{"compound": "NbNiPt", "space_group": "No. 28", "method": "r²SCAN", "magnetization M [μB per atom]": 0.36}
{"compound": "Hf2VS4Te2", "space_group": "P3m1", "method": "rev-vdW-DF2", "magnetization M [μB per atom]": 0.13}
{"compound": "NiS2O7", "space_group": "P-1", "method": "GGA-PBEsol", "magnetization M [μB per atom]": 0.20}
{"compound": "CuCoP2O7", "space_group": "No. 5", "system": "16 GPa", "method": "HSE", "remark": "doubtful", "magnetization M [μB per atom]": 0.36}